At the PBEsol level, Ca2MnO4 in Pbam shows a magnetic moment per atom of 0.43 μB/atom. At the PBEsol+DMFT level, Ti2VS3 in P6322 shows a maximum PM-phase persistent d-shell moment of 0.506 Bohr magnetons, a largest instantaneous d-shell magnetic moment of 1.986 Bohr magnetons and a ratio of the quasiparticle effective mass to the band mass of 1.381. At the SG4 level, a Ba2CaWO6(010) slab in C2/m (11.8 Å film) shows an ionization potential of 4.99 eV. At the rev-vdW-DF2 level, Sb4O2S2TeSe in Cm shows a cell volume per atom of 23.7 Å³ per atom. At the PBEsol level, ordered Na0.25Li0.75PoSeS in C222 shows an average DOS within approximately ±0.4 eV of the Fermi level of 0.230 states/eV per atom and an energy of mixing ΔE_mix (reference states: NaPoSeS and LiPoSeS, both in space group I-4m2) of 0.647 meV/atom. According to WC, Ba7ZrCa4Au4 in Imm2 (far pair) has an average DOS within approximately ±0.4 eV of the Fermi level of 1.062 states/eV per atom. According to r2SCAN, a Ti3Ru4Al(100) slab in I4/mmm (4.3 Å film) has a specific surface energy of 2.65 J/m2. According to r2SCAN, ScCu5 in F-43m has an average DOS within approximately ±0.4 eV of the Fermi level of 0.517 states/eV per atom. At the PBEsol level, a ThCrS3(001) slab in Pnma (8.8 Å film) (remark: not the ground state) shows an average DOS within approximately ±0.2 eV of the Fermi level of 0.333 states/eV per atom, a spin polarization near EF of -3.62 % and a maximum local spin moment of 2.992 Bohr magnetons. According to PBEsol, Sc3Hf2ZrRu3Ir3 in Imm2 has a cell volume per atom of 16.4 Å³ per atom. According to PBEsol+D3, Ga substituting for Zn (site 3 of 4) in BeZn4Te5 in R3m (1 in 16) (remark: doubtful: the moment doesn't fit the electron count, so bands are partly filled on this k-mesh) has a total spin moment per cell of 0.529 Bohr magnetons and a maximum local spin moment of 0.102 Bohr magnetons. At the HSE06 level, a ScAgSe2(001) slab in P212121 (19.6 Å film) shows an ionization potential of 6.30 eV. According to r2SCAN, Te substituting for P in SnPS3 in P21/c (1 in 8) has a mean distance between the dopant and its 4 nearest neighbours of 2.494 Å. At the r2SCAN level, the (100) surface of YIr3 in C2/m (12.9 Å film) shows a specific surface energy of 2.11 J/m2. At the rev-vdW-DF2 level, W2TiSi2C5 in R3m shows an average DOS within approximately ±0.4 eV of the Fermi level of 0.408 states/eV per atom. According to HSE12, an ordered Rb0.5K0.5ZnP(11-20) slab in P-3m1 (10.1 Å film) has a calculated energy band gap of 2.19 eV. According to GW (G0W0@r2SCAN), SrHOBr in C2/m has a calculated largest gap near EF of 6.835 eV and a calculated E_LUMO − E_HOMO of 6.835 eV. At the PBEsol level, a Ru2CoAg(11-20) slab in P3m1 (6.7 Å film) shows a specific surface energy of 2.58 J/m2. According to HSE06, Co substituting for Ir (4-fold site) in Hf3Ir5B2 in P4/mbm (1 in 20) has a substitution energy E_sub of 0.75 eV. According to HSE06, a neutral S_Te center in a sheet of Bi2STeI2 (36-atom cell) (remark: doubtful) has an ionization potential of 6.64 eV. At the HSE06 level, a neutral V_Nb center in SrTi2Nb2O6 in P4/mmm (33-atom cell, from the pure elements) (remark: doubtful: it includes the strain energy of another functional's geometry) shows a formation energy of 2.22 eV. Experimentally, Al (Fm-3m) has a work function of 4.2 eV (average value). According to vdW-DF-cx, the (10-11) surface of Al in R-3m (12.2 Å film) has a workfunction of 3.88 eV. At the LDA level, an ordered Ta0.6Nb0.4C(010) slab in Immm (8.9 Å film) shows a workfunction of 3.69 eV. According to PBEsol, an ordered Cd0.5Zn0.5S0.75Se0.25(11-20) slab in R3m (4.0 Å film) has a calculated energy band gap of 2.26 eV. At the PBEsol level, a neutral Pd_In center in SrPd4In in F-43m (24-atom cell) shows an average DOS within approximately ±0.4 eV of the Fermi level of 0.561 states/eV per atom. According to HSE06@PBE, a cubic BAs(110) slab in F-43m (11.8 Å film) has an electron affinity (EA) of 4.54 eV. According to HSE06, a Zn_Ga center (site 3 of 3) in ScRh6Ga5 in C2/m (1 in 15) has an average DOS within approximately ±0.4 eV of the Fermi level of 0.199 states/eV per atom. At the LDA level, Ir substituting for In in beta-InSe in P63/mmc (1 in 16) (remark: doubtful: it includes the strain energy of another functional's geometry) shows a substitution energy E_sub of 2.62 eV. At the PBEsol level, a PbHg4Se5(100) slab in Imm2 (8.8 Å film) shows a specific surface energy of 0.18 J/m2. At the PBEsol level, the (001) surface of PdNi4Cu4 in I4/mmm (5.3 Å film) shows a magnetic moment per atom of 0.27 μB/atom. At the PBEsol level, a slab cut parallel to the (110) plane of Cu4Al (about 12 Å thick ({210} on the underlying cubic axes), with Ni for the outermost Cu) shows an avg. NN distance rNN of 2.454 Å, a vertical height h between the lowest and highest atoms of 10.84 Å and a first-neighbor distance from a substitutional site to the film's host atoms of 2.359 Å. At the r2SCAN+rVV10 level, a Si_O center (1-fold site) in tetragonal PbTiO3 (1 in 18) (remark: doubtful) shows a calculated largest gap near EF of 0.882 eV.